First-principles data

r²SCAN gives the H<sub>i</sub>-Si<sub>Hf</sub> associate in ferroelectric orthorhombic hafnium oxide (charge state +1, C1 symmetry) a d(H–O) at the defect of 0.979 angstrom, a H···O distance from the defect H atom to the nearest acceptor it points toward of 1.81 angstrom, an interatomic distance d_Si–O from the defect Si, averaged over 5 adjacent O atoms of 1.821 angstrom and a total spin moment m<sub>spin</sub> of 0 Bohr magnetons.